Calculated properties

Ba3SrPd (space group Pmn21) by r2SCAN+rVV10 => single-layer thickness (outermost atoms, center to center) 5.12 angstrom, stacking period per layer in the parent crystal 7.74 angstrom, shortest distance between atoms in adjacent layers 4.49 angstrom
tetragonal YPd2GeSi (space group #107), (001) surface plane, outermost layer Y, subsurface Si and, on the other side, outermost layer Ge, subsurface 2 Pd by DFT-r2SCAN => surface energy γ̄ (mean of top and bottom surfaces) 1.53 J m⁻², half the trace of the mean surface stress tensor (tensile positive) 0.6 N/m
sulvanite-type Cu3TaTe4, W replacing Ta (W_{Ta}) by DD-RSH-CAM => (+1/0) CTL above the VBM 1.00 eV, (+1/0) CTL below the CBM 0.86 eV, (0/-1) CTL above the VBM 1.49 eV, (0/-1) CTL below the CBM 0.36 eV
T2-MgAl2C2 (space group #164), C monovacancy (V_{C}) by r2SCAN with HSE06 band edges => ZPL for capture of a valence-band hole (initial charge state +1) 1.70 eV, structural relaxation energy after a defect of charge +1 captures a hole 0.48 eV, average phonon energy for hole capture in charge state +1 55 meV, lower limit on the Huang–Rhys factor for hole capture by a center of charge +1 8.8, classical nonradiative hole-trapping barrier (defect charge +1 before capture) 0.76 eV, PL peak position for radiative hole capture by the +1 charge state 1.21 eV
trigonal ordered Hg0.8Cd0.2Te (space group #156), neutral Cd monovacancy (V_{Cd}), Wyckoff position 1b at (1/3, 2/3, 0.1), in the Cd-rich limit by r2SCAN+rVV10 => formation energy 2.3 eV
orthorhombic BaCrF5 (space group #19), (110) surface plane, outermost layer half a layer of F, subsurface half a layer of F and F, from the bulk band edges by r2SCAN+U => ionization energy 7.3 eV
rhombohedral Zr2Al4C5 (space group #166) by DFT-r2SCAN => minimum Al–C interatomic distance 1.94 angstrom, minimum Zr–C interatomic distance 2.36 angstrom
monoclinic Cs2Na3TlO4 (space group #14), (100) surface plane, outermost layer Na, subsurface Na and 2 Cs by DFT-r2SCAN => out-of-plane displacement of outer sodium atoms (positive away from the slab centre) -0.10 angstrom